barium tellurite (Ama2) by r2SCAN -> electron effective mass 1.28 m_e
TlSbO3 (R-3) by r2SCAN with independent particles and r2SCAN's gap, where absorption reaches 1 per μm -> E(α = 1 μm⁻¹) 3.04 eV